Computed values

According to GGA-PBEsol, cubic Be₆Mn₈Si₆O₂₄SeS (P23) (remark: not the ground state) has a longitudinal wave speed cL in a polycrystal of 7.288 km s⁻¹, a transverse sound velocity vt of the polycrystalline aggregate of 3.564 km s⁻¹ and a Debye temperature from elastic constants of 516.0 K.

At the GGA-PBEsol level, orthorhombic GaAl₃BAs₅ (Imm2) shows a longitudinal wave speed cL in a polycrystal of 5.735 km s⁻¹, a transverse sound velocity vt of the polycrystalline aggregate of 3.267 km s⁻¹ and a Debye temperature from elastic constants of 392.4 K.